First-principles data

monoclinic ordered Mg0.5Cd0.5SnSi2O6 in C2 | r2SCAN | mean distance from Cd to its 6 nearest neighbours 2.292 Å | mean distance from Mg to its 6 nearest neighbours 2.151 Å
orthorhombic ordered SnS1.5Se0.5 in Pmc2_1, two-dimensional structure, 1 layer | HSE06@PBE (remark: doubtful) | electron affinity 5.13 eV
rhombohedral bismuth ruthenium oxide BiRuO3 in R3c | PBE (remark: doubtful: it includes the strain energy of another functional's geometry) | formation energy -0.87 eV per atom
Ge2As2Te5 in P-3m1, Al substituting for Ge, 1 in 8 | rev-vdW-DF2 | lattice constant a 4.141 Å | lattice constant c 16.62 Å | mean distance from the doped site to its 6 nearest neighbours 2.888 Å | change in volume per atom -0.699 %
monoclinic ordered Zr0.8Ti0.2C(1 0 0) surface in C2/m, 9.5 Å film | PBE | work function 3.46 eV
orthorhombic ordered Hf0.5Ti0.5C in Pmmn, titanium-site molybdenum (MoTi), 1 in 8 | PW91 | density of states within about 0.4 eV of the Fermi level 0.227 states/eV per atom
orthorhombic tungsten molybdenum silicide W2MoSi6 in Immm | r2SCAN (remark: doubtful) | density of states within about 0.2 eV of the Fermi level 0.072 states/eV per atom
KNi2Se2 in I4/mmm, (101) surface, 11.1 Å film | LDA | work function 4.48 eV